Q: What does RPBE on rescaled r2SCAN geometries give for the P interstitial (P$_\text{i}$) in tetragonal MoSi$_{2}$ [I4/mmm] (alternative low-energy site, P coordinated by 4 Si and 3 Mo, 0.73 Å from the nearest ideal Si position, with host Si displaced off-lattice) (remark: not checked against measurements)?
A: The relative energy E$_{rel}$ with respect to the site most favoured by r2SCAN (P with 4 Si and 4 Mo neighbours, no zero-point correction) is 0.06 eV.

Task: estimate the RPBE result for interstitial Br in Co [Fm-3m] (ferromagnetic, another low site, Br takes a site of Co and pushes that atom out, Br next to 9 Co, host Co displaced off the lattice sites, 0.48 Å from the nearest ideal Co site) (remark: not checked against measurements; the small cell strains the interstitial, raising its energy).
Answer: energy relative to the lowest-energy RPBE site, with Br beside 6 Co neighbors and host Co displaced from lattice sites, ZPE excluded 0.10 eV